Computed values

One Kr atom in a-La2Si2O7 was studied in PBE0-D3(BJ) on r²SCAN+rVV10 geometries (remark: not checked against measurements; a learned potential made the glass; in some cells a lower path may be missing, or the top is approximate, as no saddle converged, or what the saddle joins is unconfirmed, or one of the path's saddles is unconfirmed, so the barrier may be too low, or the energy may include a settling of the glass, or the gas only turns or shifts at the saddle, or counted from a lower form of the glass), where its barrier to diffusion (highest point of the easiest path through the glass, relative to the lowest site, median over 5 cells) equals 2.81 eV.